Computed values

the reaction O2* → 2 O* on Rh(111) precovered with 1.9 (MeCp) per nm², 1.57 nm² cell by optB88-vdW//rev-vdW-DF2 (remark: the same calculation in rev-vdW-DF2 missed its lab check on clean surfaces' barriers; the clean surface's value is doubtful; the clean surface's cell may differ in width) -> TS energy shift, covered minus clean surface, gas-referenced -0.25 eV
reaction SiH3N(CH3)2* → SiH2N(CH3)2* + H* on Si-terminated MnP-type RhSi(011) (axes b < a < c) precovered with 10.1 F per nm², 1.58 nm² surface supercell by rev-vdW-DF2 (remark: this method missed its lab check on clean surfaces' barriers; the layer has a lower arrangement that the search missed; the surface itself rearranges; counts from the reactant's rearranged layer; may include a further rebuilding of the surface; it binds differently on the clean surface) -> TS energy shift, covered minus clean surface, gas-referenced 0.92 eV
reaction Ru(chd)(CO)3* + O* → Ru(chd)(CO)2* + CO2* on Ru(10-15) precovered with 5.9 O per nm², 1.69 nm² cell, chd: 1,3-cyclohexadiene by optB88-vdW//rev-vdW-DF2 (remark: the same calculation in rev-vdW-DF2 missed its lab check on clean surfaces' barriers; the barrier may be far too high, as the path may not begin at the reactant's lowest pose; the layer rearranges into a higher form than its reference, and a lower one may exist; the search may have missed a lower arrangement of the layer; the clean surface was searched harder than the layer; it binds differently on the clean surface; the clean surface's cell may differ in width; the clean surface's value is doubtful) -> TS energy shift, covered minus clean surface, gas-referenced 2.55 eV
reaction Al(CH3)3* → Al(CH3)2* + CH3* on Al-terminated RuAl(100) precovered with 1.2 (EtCp) per nm², 1.61 nm² surface supercell by optB88-vdW//rev-vdW-DF2 (remark: the same calculation in rev-vdW-DF2 missed its lab check on clean surfaces' barriers; the barrier may be too high, as the path starts above the reactants' lowest state; the saddle has no imaginary mode on a rigid slab; the layer rearranges into a higher form than its reference, and a lower one may exist; the search may have missed a lower arrangement of the layer; the clean surface's cell may differ in width) -> TS energy shift, covered minus clean surface, gas-referenced -0.46 eV
the reaction Si3H8* + F* → SiH3SiH2SiH2* + HF* on Si-terminated IrSi(011) (axes b < a < c) precovered with 5.1 F per nm², 1.57 nm² cell by rev-vdW-DF2 (remark: this method missed its lab check on clean surfaces' barriers; the barrier may be too high, as the path starts above the reactants' lowest state; the layer rearranges into a higher form than its reference, and a lower one may exist; only an estimate, as no saddle converged; the clean surface's value is doubtful; further bonds break past the saddle) -> TS energy shift, covered minus clean surface, gas-referenced 0.54 eV
elementary step AlH3(N(CH3)3)(ads) → AlH2(N(CH3)3)(ads) + H(ads) on Ir(111) bearing a Cl precoverage of 6.8 nm⁻², 1.03 nm² surface supercell by RPBE//rev-vdW-DF2 (remark: the saddle has no imaginary mode on a rigid slab; the clean surface's value is doubtful) -> TS energy shift, covered minus clean surface, gas-referenced 0.03 eV
Mo(acac)3(ads) → Mo(CH3C(O)CC(CH3)O)(acac)2(ads) + H(ads) on Al-precovered Mo(110) (14.3 Al/nm²), 1.75 nm² cell, acac: acetylacetonate by optB88-vdW//rev-vdW-DF2 (remark: the same calculation in rev-vdW-DF2 missed its lab check on clean surfaces' barriers; the clean surface was searched harder than the layer; it binds differently on the clean surface) -> TS energy shift, covered minus clean surface, gas-referenced 4.70 eV
SiH2Cl2* → SiH2Cl* + Cl* on TaSi2(10-12), Si-terminated, 7.9 CH3O nm⁻² precoverage, 1.53 nm² surface supercell by rev-vdW-DF2 (remark: this method missed its lab check on clean surfaces' barriers; the layer has a lower arrangement that the search missed; the saddle has no imaginary mode on a rigid slab; the surface itself rearranges; counts from the reactant's rearranged layer; the top may be too high, as its layer is in a higher form than the reactant's; the search may have missed a lower arrangement of the layer; may include a further rebuilding of the surface; a lower path, on which other bonds change too, may exist; the barrier may be too low, as DFT didn't follow the whole path; it binds differently on the clean surface) -> TS energy shift, covered minus clean surface, gas-referenced 1.27 eV
the reaction TiCpCl3* → TiCl3* + (Cp)* on Al-terminated γ-TiAl(110) precovered with 5.8 C2H5 per nm², 1.37 nm² cell by RPBE//rev-vdW-DF2 (remark: the surface itself rearranges; the layer rearranges into a higher form than its reference, and a lower one may exist; may include a further rebuilding of the surface; only an estimate, as no saddle converged; it binds differently on the clean surface; the clean surface's value is doubtful) -> TS energy shift, covered minus clean surface, gas-referenced 4.38 eV
reaction SiH3Cl* → SiH2Cl* + H* on Co/Si-terminated CoSi(100) precovered with 1.9 (Cp) per nm², 1.56 nm² surface supercell by r2SCAN+rVV10//rev-vdW-DF2 (remark: the same calculation in rev-vdW-DF2 missed its lab check on clean surfaces' barriers; the slab's lower magnetic state isn't used; the clean surface's value is doubtful; the clean surface's cell may differ in width) -> TS energy shift, covered minus clean surface, gas-referenced 0.03 eV
AlH(CH3)2* → Al(CH3)2* + H* on Cl-precovered, Al-terminated Al3Ti(110) (10.0 Cl/nm²), 1.4 nm² surface supercell by r2SCAN+rVV10//rev-vdW-DF2 (remark: the same calculation in rev-vdW-DF2 missed its lab check on clean surfaces' barriers; the layer has a lower arrangement that the search missed; the barrier may be far too high, as the path may not begin at the reactant's lowest pose; the saddle has no imaginary mode on a rigid slab; the surface itself rearranges; may include a further rebuilding of the surface; it binds differently on the clean surface) -> TS energy shift, covered minus clean surface, gas-referenced 0.39 eV
reaction Co(tmeda)Cl2* → Co(tmeda)Cl* + Cl* on Si-terminated CoSi2(111) precovered with 6.1 Co per nm², 1.49 nm² cell, tmeda: tetramethylethylenediamine by r2SCAN+rVV10//rev-vdW-DF2 (remark: the same calculation in rev-vdW-DF2 missed its lab check on clean surfaces' barriers; the saddle has no imaginary mode on a rigid slab; the clean surface was searched harder than the layer; the clean surface's value is doubtful; it binds differently on the clean surface; the top lies below the separated reactants or products) -> TS energy shift, covered minus clean surface, gas-referenced -0.33 eV